First-principles data

Compound, Space group, System, Theory, Remark, Result
tetragonal scheelite bismuth vanadate, "I41/a, no. 88", -, vdW-DF-C09, -, computed largest gap near E_F 2.170 eV; computed energy of the lowest unoccupied state relative to the highest occupied state 2.170 eV
Ca2Pd2Ag, Immm, -, DFT-HSE06, doubtful: it includes the strain energy of another functional's geometry, formation energy per atom -0.7 eV/atom
YIn6, P4/nbm, -, PET-MAD-S 1.6 (machine-learned potential), without LO-TO splitting, highest optical phonon frequency at Γ 195 cm-1
nickel diantimonide (NiSb2), "Pa-3, no. 205", "(001) face, 12.4 Å thick", r²SCAN+rVV10, -, average DOS within approximately ±0.2 eV of the Fermi level 0.363 states/eV per atom